[optB88-vdW on rev-vdW-DF2 geometries] bare (1̄11) surface of the monoclinic polymorph of ZrO₂, ordered monolayer of the alcohol C10H5F17O (R-OH → RO* + H*, R = 1H,1H,2H,2H-perfluorodecyl, H* on a surface anion), coverage 3.38 molecules nm⁻², 3 per surface cell (remark: not checked against measurements; protons moved, so the layer isn't quite the equation's product): reaction energy per molecule relative to the uncoated surface and gas-phase molecules (negative = favorable) = -2.48 eV